Calculated properties

Formula  Space group  Case  Functional  Result
silver lead bromide (AgPbBr3)  R3c, no. 161  (10-14) face  r²SCAN+rVV10  surface energy 0.33 J/m²
CaHgPb  P63mc  -  r²SCAN+rVV10  net moment 0.00 μB per atom